First-principles data

PdIn (Pm-3m) was studied in DFT (PBEsol), where its N(E) within ~0.4 eV of E_F equals 0.340 states/eV per atom.